First-principles data

- amorphous GaZnO_x (Ga/Zn = 5/1), Ga atom (bonded to 5 O at 1.88 to 2.05 Å), no defects, quench #7: DFT-r2SCAN (remark: such values missed their lab check; a learned potential made the glass) ⁷¹Ga NMR quadrupolar coupling parameter C_Q 18.8 MHz, EFG asymmetry parameter η 0.84